Simulation summary

formula; space group; case; functional; remark; result
amorphous LaAlO3 with one added Al atom; -; q = +1 e, Fermi level in mid-gap, arithmetic mean over the global-minimum sites of the cells; r2SCAN+rVV10 on r2SCAN geometries; "not checked against measurements; a learned potential made the glass"; "solution energy (against bulk Al) -0.60 eV; solution energy (against a free Al atom) -4.33 eV"
gaseous W(NtBu)2; -; name: bis(tert-butylimido)tungsten; ωB97M-V//ωB97X-D3(BJ); spin-contaminated; electronic energy of the triplet relative to the singlet 0.38 eV
Si(100) 2×1 with both atoms of every dimer bearing one Cl; -; "etch step (*Ge)2(*SiCl)SiCl → the surface without it + SiCl2(g) (SiCl2 leaving, with its neighbour's Cl; Ge in place of two of the site's Si neighbours), A = 1.18 nm² per surface cell"; transition-state theory on RPBE//r2SCAN+rVV10; "r2SCAN+rVV10 missed its lab check on barriers; for the first to leave a perfect terrace; the products lie above the transition state; the saddle may be that of another motion"; "log10 of the rate constant of crossing the barrier in s⁻¹ (25 °C) -52.0; log10 of the rate constant of crossing the barrier in s⁻¹ (250 °C) -23.1; log10 of the rate constant of crossing the barrier in s⁻¹ (600 °C) -7.7"
a 6-atom Co cluster on Rh(111); -; lowest form found, unreacted with the surface; r2SCAN+rVV10; "this method missed its lab check; the slab's magnetism may be an artefact"; "binding energy per atom against isolated adatoms (positive if bound) 0.52 eV; energy to detach one atom as an isolated adatom 0.82 eV; binding energy per atom against free atoms (positive if bound) 4.34 eV; energy to split into adsorbed clusters of 4 and 2 atoms 1.31 eV; energy to split into adsorbed clusters of 3 and 3 atoms 1.12 eV"
CoCl2(10-14) with one added CoCl2 unit; -; reaction Co* + 2 Cl* + 2 CH4(g) → Co(CH3)2(g) + 2 HCl(g) at the added Co atom (originally bonded to 4 Cl), 1.49 nm² cell; HSE06-D3(BJ)//r2SCAN+rVV10; r2SCAN+rVV10 missed its lab check on which materials etch; overall reaction energy per atom removed 5.42 eV
amorphous GeS2; -; one Ar atom, at one cell's bottleneck, centred 2.34 Å from the nearest atom of the undisturbed glass, closest contact Ar to S 3.11 Å; r2SCAN on r2SCAN+rVV10 geometries; "not checked against measurements; a learned potential made the glass; what the saddle joins is unconfirmed; the barrier is only a lower bound for its path"; "barrier to permeation (highest point of the easiest path through the glass, relative to the free gas) 0.82 eV; barrier to diffusion (highest point of the easiest path through the glass, relative to the lowest site) 0.82 eV"
GaP; -; copper interstitial (Cu_{i}), charge state +1, free-carrier scattering neglected, defect concentration 1 × 10²⁰ cm⁻³; HSE06 (partly with r2SCAN force constants) + T-matrix and Boltzmann transport; "the same calculation in r2SCAN missed its lab check on dopants that give free carriers; the defect's scattering is probably a little low; may not be converged in the phonon mesh"; "lattice thermal conductivity at 300 K (free paths limited by boundaries to 20 nm) 6.21 W/(m K); lattice thermal conductivity at 300 K (free paths limited by boundaries to 100 nm) 12.5 W/(m K); lattice thermal conductivity at 300 K (free paths limited by boundaries to 1000 nm) 22.1 W/(m K)"
monoclinic InGaZnO4; P2/m, No. 10; zinc-on-gallium antisite (ZnGa), ordered-cation model, N↑ − N↓ equivalent to 2 μB at q = +1 and 1 μB at q = 0, q = +1 not in its lowest-energy configuration but a metastable one; HSE06; -; "mass-weighted displacement ΔQ between the charge states (+1/0) 2.58 amu^½ Å; largest displacement of an atom between the charge states (+1/0) 0.14 Å"
scandium-doped wurtzite GaN (25% of cation sites); -; fully relaxed Ga36Sc12N48 supercell, one special quasi-random structure; PBEsol; not checked against measurements; electromechanical coupling kt² 6.8 %
wurtzite GaN with In on 33.3% of the cation sites; -; (0001) film at -2% biaxial strain, one quasi-random Ga32In16N48 cell, uniform polarization reversal through the layered hexagonal structure; HSE06 on r2SCAN+rVV10 geometries; not checked against measurements; switching barrier 596.4 meV per formula unit
a free-standing (111) film of 5 cation layers cut from polar orthorhombic (Pca21) ZrO2; -; polar axis c, with 4 × (O replaced by 2 F) on each face per 46 Å² cell; r2SCAN+rVV10; not checked against measurements; "spacing between cation layers 1 and 2 (counted from the polarization's positive face) 3.078 Å; spacing between cation layers 2 and 3 (counted from the polarization's positive face) 2.985 Å; spacing between cation layers 3 and 4 (counted from the polarization's positive face) 2.987 Å; spacing between cation layers 4 and 5 (counted from the polarization's positive face) 3.249 Å"
gaseous BF3(NHMe2); -; name: (dimethylamine)trifluoroboron; CCSD(T)//ωB97X-D3(BJ); not checked against measurements; "vertical ionization energy 12.47 eV; adiabatic ionization energy (the cation is in loosely held pieces) 9.28 eV"
CaZn11; I41/amd; r2SCAN structure; LAK; -; "ballistic conductance per area (across the (001) plane) 0.280 ×10¹⁵ S/m²; ballistic conductance per area (across the (100) plane) 0.330 ×10¹⁵ S/m²; ballistic conductance per area (across the (110) plane) 0.322 ×10¹⁵ S/m²; ballistic conductance per area (across the (101) plane) 0.307 ×10¹⁵ S/m²; ballistic conductance per area (across the (111) plane) 0.316 ×10¹⁵ S/m²"
gas-phase reaction [Al(NH2)3]2 → 2 Al(NH2)3; -; -; ωB97M(2)//PBE0-D3(BJ); "not checked against measurements; a structure keeps a stray imaginary mode"; dissociation enthalpy at 298 K 211.5 kJ/mol
Ga_Se in free-standing monolayer GaSe; -; -; dielectric-dependent range-separated hybrid r2SCAN; "the defect holds the carrier little better than the perfect sheet does; such values missed their lab check"; "transition level above valence band (+2/+1) 0.04 eV; transition level below conduction band (+2/+1) 3.70 eV; transition level relative to the vacuum level (+2/+1) -6.76 eV"
α-cristobalite SiO2(101) with 4.9 single silanols per nm²; -; "Hf atom (in C12H15Hf; bonded to H and 10 C, and to O of the surface) of the adsorbed product of the step O-Hf(MeCp)2(OMe)* → O-HfH(MeCp)2* + H2C=O (earlier: Hf(MeCp)2Me(OMe) binds at O-H and loses Me as CH4), coverage 0.61 per nm²"; HSE06 ΔSCF on r2SCAN+rVV10 geometries; "not checked against measurements; the product may have lower forms; less sure for a transition metal in a compound"; core-level Hf 4f7/2 binding-energy shift (relative to Hf bonded to O and 11 C in gaseous Hf(MeCp)2Me(OMe)) 0.69 eV
V_O near the orthorhombic Hf0.5Zr0.5O2(100)/amorphous SiO2 interface; -; 0.7 Å into the orthorhombic Hf0.5Zr0.5O2 from interface 1, total charge 0, reaction: the O vacancy + H2 → 2 H on its cations; RPBE; "one path at one site in one model; the start was held apart, and is no minimum; the H2 is bound to the site; not checked against measurements"; reaction energy (final less initial state) -1.82 eV
Cr diffusion along the Σ9 (221)[1-10] STGB in fcc Au; -; -; PBEsol; "the same calculation in r2SCAN missed its lab check; may depend on the cell's width"; "migration barrier of the Cr interstitial or interstitialcy (along [1-10]) 0.67 eV; migration barrier of the Cr interstitial or interstitialcy (along [11-4]) 0.67 eV"
amorphous multicomponent oxide with In, Ga and Zn cations in a mole ratio of 3:1:2; -; "In atom (bonded to 5 O; 2.60 Å from the defect) at interstitial H (charge +1; as a hydroxyl; nearest metals Zn at 2.2 Å, Ga at 2.5 Å, In at 2.6 Å, In at 2.9 Å and In at 2.9 Å)"; HSE06 on r2SCAN geometries; "such values missed their lab check, which had only other elements; a learned potential made the glass; the sign means little, as η is near 1"; quadrupole coupling C_Q of ¹¹⁵In 178 MHz
isolated neutral Ti–Sr atom pair; -; lowest electronic state found, classical scattering, repulsive part of the potential, Sr projectile on a stationary Ti target, lab-frame energy; scalar-relativistic r2SCAN; not checked against measurements; "nuclear stopping cross section (at 283 eV) 534 eV Å²; nuclear stopping cross section (at 849 eV) 970 eV Å²; nuclear stopping cross section (at 2830 eV) 1670 eV Å²; nuclear stopping cross section (at 8491 eV) 2430 eV Å²"
zirconium vacancy on the Si/Zr-terminated (001) face of ZrSi in the CrB structure; -; ideal, unreconstructed surface; RPBE + transition-state theory with r2SCAN vibrations; "the same calculation in r2SCAN missed its lab check on pure metals' adatoms; uses lower magnetic states in which it wasn't relaxed; this ideal face wouldn't be stable in equilibrium"; "log10 of the defect's own diffusion coefficient in cm²/s at 300 °C (along [100]) -20.6; log10 of the surface mass-transport diffusivity δD in cm³/s at 100 °C (along [100], stoichiometric crystal) -46.1; log10 of the surface mass-transport diffusivity δD in cm³/s at 300 °C (along [100], stoichiometric crystal) -33.1; log10 of the surface mass-transport diffusivity δD in cm³/s at 400 °C (along [100], stoichiometric crystal) -29.5"
gas-phase reaction GaCl2(OiPr) → GaCl2 + OiPr; -; -; a collision-limit estimate on CCSD(T)//PBE0-D3(BJ); not checked against measurements; "log10 of an upper bound on the high-pressure rate constant in s⁻¹ (200 °C) -22.7; log10 of an upper bound on the high-pressure rate constant in s⁻¹ (300 °C) -15.3; log10 of an upper bound on the high-pressure rate constant in s⁻¹ (400 °C) -10.1"
TiO2:Ga (rutile, 2 Ga_Ti + 1 V_O in 8 f.u.); -; most stable candidate in the search, (110) layer of P1 symmetry locked in plane to the IrO2 lattice; LDA; "not checked against measurements; for one orientation of the dopants"; calculated band gap 2.0 eV
gas-phase dissociation Cu(hfac)(vtms) → Cu(vtms) + hfac; -; hfac: hexafluoroacetylacetonato, vtms: vinyltrimethylsilane; ωB97M-V//ωB97X-D3(BJ); not checked against measurements; bond dissociation energy at 0 K 5.15 eV